Calculated properties

In2AsP(001) with a GdB6 overlayer
functional: r²SCAN with HSE06 band edges
remark: this method failed its lab check; 4f levels left out
n-type Schottky barrier: -0.29 eV
p-type Schottky barrier: 1.04 eV